First-principles data

When CrCo3 (P63/mmc) is calculated with GGA-PBEsol, the ΔE_f is -0.03 eV atom⁻¹.